Q: What does HISS + transition-state theory with a kT/h prefactor give for a •N=Si2 center near the interface of Si3N4 on Si(001) (1.6 Å into the amorphous Si3N4 from interface 1, total charge +1, reaction: N-H → bare N + H in a nearby bond) (remark: one path at one site in one model; the bonds that change differ from those named; the products have a lower arrangement; a carrier stays in the bands, so the reacting atoms have another charge; not checked against measurements)?
A: The log10 of the zero-point-corrected reverse rate per second (at 125 °C) is 4.9 and the log10 of the zero-point-corrected reverse rate per second (at 400 °C) is 8.4.

Task: estimate the optB88-vdW//rev-vdW-DF2 result for the reaction Al(C2H5)(acac)* → Al(C2H5)* + acac* on Al/Cu-terminated η2-CuAl(001) (axes b < c < a) (acac: acetylacetonate) (remark: the same calculation in rev-vdW-DF2 missed its lab check).
Answer: activation barrier from the adsorbed reactant 1.80 eV

Task: estimate the rev-vdW-DF2 result for CH3 adsorbed on Mo(110) precovered with 1.7 C6H6 per nm² (1.75 nm² cell) (remark: this method missed its lab check on clean surfaces).
Answer: adsorption energy (negative if bound) -2.61 eV

Q: What does r2SCAN give for an O atom (of a hydroxyl; neighbours Ga at 2.02 Å (which has 5 O), Ga at 2.04 Å (6 O), Ga at 2.23 Å (5 O); H at 0.969 Å; 0.97 Å from the defect) at interstitial H (charge -1; as a hydroxyl; nearest metals Ga at 2.4 Å, Ga at 2.5 Å, In at 2.6 Å, Ga at 2.7 Å and In at 2.9 Å) in a-In–Ga–Zn–O with cation ratio In:Ga:Zn = 2:3:1 (remark: such values missed their lab check; a learned potential made the glass; it may ionize in a larger cell; metals trap two of the electrons, and in HSE06 such forms are almost never as stable as charge +1; the sign means little, as η is near 1)?
A: The quadrupole coupling C_Q of ¹⁷O is -6.69 MHz and the field-gradient asymmetry η is 0.90.

Task: estimate the RPBE//rev-vdW-DF2 result for splitting of SiH3N(CH3)2* into N(CH3)2* + SiH3* on the mixed silicon/titanium-terminated Ti5Si3(0001) surface (remark: not checked against measurements; the program warned about an electronic state).
Answer: reaction energy (each species adsorbed separately) -0.20 eV

Q: What does transition-state theory with Eckart tunneling on PBE0-D3(BJ)//ωB97X-D3(BJ) give for the protolytic elimination of HBr from W(OH)Br4 + H2O to form W(OH)2Br3 in the gas phase (remark: the same calculation in ωB97M-V missed its lab check on rates; strong spin-orbit coupling is left out)?
A: The log10 of the rate constant in cm³ molecule⁻¹ s⁻¹ (100 °C, high-pressure limit) is -14.8, the log10 of the rate constant in cm³ molecule⁻¹ s⁻¹ (200 °C, high-pressure limit) is -14.6, the log10 of the rate constant in cm³ molecule⁻¹ s⁻¹ (300 °C, high-pressure limit) is -14.4 and the log10 of the rate constant in cm³ molecule⁻¹ s⁻¹ (400 °C, high-pressure limit) is -14.3.

Task: estimate the RPBE result for an ordered alloy with Ta substituting for 1 of 16 Cu atoms in copper [Fm-3m, #225] (Cu15Ta (charge state 0, space group Im-3m)).
Answer: mean lattice constant a (of the host's cell) 3.719 Å

Task: estimate the r2SCAN with semicore states result for an O atom (bonded to 3 Zn at 1.90 to 1.93 Å) in amorphous gallium zinc oxide with an atomic Ga:Zn ratio of 1:1 (defect-free quenched configuration #6) (remark: such values missed their lab check; a learned potential made the glass).
Answer: quadrupole coupling C_Q of ¹⁷O 3.34 MHz